Ba2C3 (space group I-4m2) was studied in the learned potential PET-MAD, at its own relaxed structure and not DFT's, where its volume in a learned potential, at its own relaxed structure equals 21.96 Å³ per atom, its formation energy in a learned potential, at its own relaxed structures equals -0.086 eV per atom and its energy above rivals in a learned potential, at its own relaxed structures equals 84 meV per atom.
Y2MgO4 (space group P2_1/c) was studied in the learned potential PET-MAD, at its own relaxed structure and not DFT's, where its volume in a learned potential, at its own relaxed structure equals 13.89 Å³ per atom, its formation energy in a learned potential, at its own relaxed structures equals -3.408 eV per atom and its energy above rivals in a learned potential, at its own relaxed structures equals 226 meV per atom.
ReF4 (space group C2/m) was studied in the learned potential PET-MAD, at its own relaxed structure and not DFT's, where its volume in a learned potential, at its own relaxed structure equals 15.04 Å³ per atom, its formation energy in a learned potential, at its own relaxed structures equals -2.252 eV per atom and its energy above rivals in a learned potential, at its own relaxed structures equals -110 meV per atom.
Within the learned potential PET-MAD, at its own relaxed structure and not DFT's, Mg3TeO5 (space group P-1) is found to have a volume in a learned potential, at its own relaxed structure of 12.36 Å³ per atom, a formation energy in a learned potential, at its own relaxed structures of -2.289 eV per atom and an energy above rivals in a learned potential, at its own relaxed structures of 94 meV per atom.
TlTaO3 (space group P4mm) was studied in the learned potential PET-MAD, at its own relaxed structure and not DFT's, where its volume in a learned potential, at its own relaxed structure equals 13.52 Å³ per atom, its formation energy in a learned potential, at its own relaxed structures equals -2.412 eV per atom and its energy above rivals in a learned potential, at its own relaxed structures equals 75 meV per atom.
Sc2Si2N4Se (space group Pnma) was studied in the learned potential PET-MAD, at its own relaxed structure and not DFT's, where its volume in a learned potential, at its own relaxed structure equals 14.82 Å³ per atom, its formation energy in a learned potential, at its own relaxed structures equals -1.506 eV per atom and its energy above rivals in a learned potential, at its own relaxed structures equals 172 meV per atom.
Within the learned potential PET-MAD, at its own relaxed structure and not DFT's, Pt2As (space group Pna2_1) is found to have a volume in a learned potential, at its own relaxed structure of 17.18 Å³ per atom, a formation energy in a learned potential, at its own relaxed structures of -0.183 eV per atom and an energy above rivals in a learned potential, at its own relaxed structures of 140 meV per atom.
V2P3 (space group C2/m) was studied in the learned potential PET-OMATPES, at its own relaxed structure and not DFT's, where its volume in a learned potential, at its own relaxed structure equals 13.20 Å³ per atom, its formation energy in a learned potential, at its own relaxed structures equals -0.697 eV per atom and its energy above rivals in a learned potential, at its own relaxed structures equals 34 meV per atom.
Within the learned potential PET-MAD, at its own relaxed structure and not DFT's, In2O (space group P-3m1) is found to have a volume in a learned potential, at its own relaxed structure of 19.68 Å³ per atom, a formation energy in a learned potential, at its own relaxed structures of -0.737 eV per atom and an energy above rivals in a learned potential, at its own relaxed structures of 293 meV per atom.
Within the learned potential PET-MAD, at its own relaxed structure and not DFT's, SrAl3Ge2 (space group C2/m) is found to have a volume in a learned potential, at its own relaxed structure of 22.18 Å³ per atom, a formation energy in a learned potential, at its own relaxed structures of -0.369 eV per atom and an energy above rivals in a learned potential, at its own relaxed structures of 50 meV per atom.
Within the learned potential PET-MAD, at its own relaxed structure and not DFT's, Sc4B3Bi (space group P321) is found to have a volume in a learned potential, at its own relaxed structure of 16.63 Å³ per atom, a formation energy in a learned potential, at its own relaxed structures of -0.673 eV per atom and an energy above rivals in a learned potential, at its own relaxed structures of 101 meV per atom.
Within the learned potential PET-MAD, at its own relaxed structure and not DFT's, AlHfBO5 (space group P-1) is found to have a volume in a learned potential, at its own relaxed structure of 9.67 Å³ per atom, a formation energy in a learned potential, at its own relaxed structures of -3.216 eV per atom and an energy above rivals in a learned potential, at its own relaxed structures of 69 meV per atom.
AuO2 (space group P21/c) was studied in the learned potential PET-MAD, at its own relaxed structure and not DFT's, where its volume in a learned potential, at its own relaxed structure equals 11.30 Å³ per atom, its formation energy in a learned potential, at its own relaxed structures equals 0.146 eV per atom and its energy above rivals in a learned potential, at its own relaxed structures equals 262 meV per atom.
Within the learned potential PET-MAD, at its own relaxed structure and not DFT's, Pd3InSi2 (space group P6/mmm) is found to have a volume in a learned potential, at its own relaxed structure of 17.28 Å³ per atom, a formation energy in a learned potential, at its own relaxed structures of -0.422 eV per atom and an energy above rivals in a learned potential, at its own relaxed structures of 141 meV per atom.
Within the learned potential PET-MAD, at its own relaxed structure and not DFT's, PtGe2As4 (space group P2/m) is found to have a volume in a learned potential, at its own relaxed structure of 22.53 Å³ per atom, a formation energy in a learned potential, at its own relaxed structures of -0.252 eV per atom and an energy above rivals in a learned potential, at its own relaxed structures of 28 meV per atom.
Ba2CuBO5 (space group P2_1) was studied in the learned potential PET-MAD, at its own relaxed structure and not DFT's, where its volume in a learned potential, at its own relaxed structure equals 15.41 Å³ per atom, its formation energy in a learned potential, at its own relaxed structures equals -2.386 eV per atom and its energy above rivals in a learned potential, at its own relaxed structures equals 49 meV per atom.
Ga2ZrO3 (space group P2_1/m) was studied in the learned potential PET-MAD, at its own relaxed structure and not DFT's, where its volume in a learned potential, at its own relaxed structure equals 14.91 Å³ per atom, its formation energy in a learned potential, at its own relaxed structures equals -2.192 eV per atom and its energy above rivals in a learned potential, at its own relaxed structures equals 267 meV per atom.
Ta3Ga7O4 (space group Cmmm) was studied in the learned potential PET-MAD, at its own relaxed structure and not DFT's, where its volume in a learned potential, at its own relaxed structure equals 16.73 Å³ per atom, its formation energy in a learned potential, at its own relaxed structures equals -1.165 eV per atom and its energy above rivals in a learned potential, at its own relaxed structures equals 167 meV per atom.
Mo2As3 (space group C2/m) was studied in the learned potential PET-MAD, at its own relaxed structure and not DFT's, where its volume in a learned potential, at its own relaxed structure equals 17.80 Å³ per atom, its formation energy in a learned potential, at its own relaxed structures equals -0.303 eV per atom and its energy above rivals in a learned potential, at its own relaxed structures equals -8 meV per atom.
Within the learned potential PET-MAD, at its own relaxed structure and not DFT's, Cu2Hg2O5 (space group C2) is found to have a volume in a learned potential, at its own relaxed structure of 12.22 Å³ per atom, a formation energy in a learned potential, at its own relaxed structures of -0.386 eV per atom and an energy above rivals in a learned potential, at its own relaxed structures of 151 meV per atom.
Within the learned potential PET-MAD, at its own relaxed structure and not DFT's, ScB3Se6 (space group P321) is found to have a volume in a learned potential, at its own relaxed structure of 20.12 Å³ per atom, a formation energy in a learned potential, at its own relaxed structures of -0.483 eV per atom and an energy above rivals in a learned potential, at its own relaxed structures of 173 meV per atom.
RbInGeCl6 (space group P2_1/c) was studied in the learned potential PET-MAD, at its own relaxed structure and not DFT's, where its volume in a learned potential, at its own relaxed structure equals 29.38 Å³ per atom, its formation energy in a learned potential, at its own relaxed structures equals -1.445 eV per atom and its energy above rivals in a learned potential, at its own relaxed structures equals 18 meV per atom.
Within the learned potential PET-MAD, at its own relaxed structure and not DFT's, Cu2TiSe3 (space group C2/m) is found to have a volume in a learned potential, at its own relaxed structure of 19.79 Å³ per atom, a formation energy in a learned potential, at its own relaxed structures of -0.691 eV per atom and an energy above rivals in a learned potential, at its own relaxed structures of 82 meV per atom.
Within the learned potential PET-MAD, at its own relaxed structure and not DFT's, MgRu3Sb3 (space group P6_3/m) is found to have a volume in a learned potential, at its own relaxed structure of 20.02 Å³ per atom, a formation energy in a learned potential, at its own relaxed structures of -0.046 eV per atom and an energy above rivals in a learned potential, at its own relaxed structures of 225 meV per atom.
CoWN2 (space group P6_3/mmc) was studied in the learned potential PET-OMATPES, at its own relaxed structure and not DFT's, where its volume in a learned potential, at its own relaxed structure equals 9.79 Å³ per atom, its formation energy in a learned potential, at its own relaxed structures equals -0.308 eV per atom and its energy above rivals in a learned potential, at its own relaxed structures equals 5 meV per atom.
Within the learned potential PET-MAD, at its own relaxed structure and not DFT's, La2SbO5 (space group P-1) is found to have a volume in a learned potential, at its own relaxed structure of 15.94 Å³ per atom, a formation energy in a learned potential, at its own relaxed structures of -2.947 eV per atom and an energy above rivals in a learned potential, at its own relaxed structures of 49 meV per atom.
Sc20Mn3Ni4 (space group P-6m2) was studied in the learned potential PET-OMATPES, at its own relaxed structure and not DFT's, where its volume in a learned potential, at its own relaxed structure equals 20.91 Å³ per atom, its formation energy in a learned potential, at its own relaxed structures equals -0.172 eV per atom and its energy above rivals in a learned potential, at its own relaxed structures equals 9 meV per atom.
Within the learned potential PET-MAD, at its own relaxed structure and not DFT's, La7B (space group Amm2) is found to have a volume in a learned potential, at its own relaxed structure of 32.66 Å³ per atom, a formation energy in a learned potential, at its own relaxed structures of -0.085 eV per atom and an energy above rivals in a learned potential, at its own relaxed structures of 14 meV per atom.
Within the learned potential PET-MAD, at its own relaxed structure and not DFT's, Pb2InGaTe5 (space group Pna2_1) is found to have a volume in a learned potential, at its own relaxed structure of 36.27 Å³ per atom, a formation energy in a learned potential, at its own relaxed structures of -0.456 eV per atom and an energy above rivals in a learned potential, at its own relaxed structures of 31 meV per atom.
U2WIr3 (space group P6_3/mmc) was studied in the learned potential PET-OMATPES, at its own relaxed structure and not DFT's, where its volume in a learned potential, at its own relaxed structure equals 18.13 Å³ per atom, its formation energy in a learned potential, at its own relaxed structures equals -0.535 eV per atom and its energy above rivals in a learned potential, at its own relaxed structures equals 58 meV per atom.
Within the learned potential PET-MAD, at its own relaxed structure and not DFT's, Ru2OI5 (space group Cm) is found to have a volume in a learned potential, at its own relaxed structure of 32.33 Å³ per atom, a formation energy in a learned potential, at its own relaxed structures of -0.222 eV per atom and an energy above rivals in a learned potential, at its own relaxed structures of 106 meV per atom.
Ba2NiGe2P5 (space group C2/m) was studied in the learned potential PET-OMATPES, at its own relaxed structure and not DFT's, where its volume in a learned potential, at its own relaxed structure equals 23.64 Å³ per atom, its formation energy in a learned potential, at its own relaxed structures equals -0.605 eV per atom and its energy above rivals in a learned potential, at its own relaxed structures equals 140 meV per atom.